According to RPBE, Hf2NbZr3C3N3 [P31m, No. 157] (remark: doubtful: it includes the strain energy of another functional's geometry) has an energy of mixing ΔE_mix (reference states: HfZrCN and NbZrCN, both in space group P3m1) of 7.565 meV/atom.